First-principles data

Q: What does r2SCAN give for Fe11Co5 in P4/mmm?
A: The volume per atom is 11.4 Å³ per atom.